Computed values

formula & symmetry & system & theory & result \\
\hline
Rh$_3$ZrTi$_2$ & P4/mmm & - & GGA-PBEsol & density of states within about 0.4 eV of the Fermi level 0.926 states/eV per atom \\
Ti$_3$Sc & Pmmn & (0 0 1) slab, 20.9 Å thick & LDA & density of states within about 0.2 eV of the Fermi level 1.328 states/eV per atom \\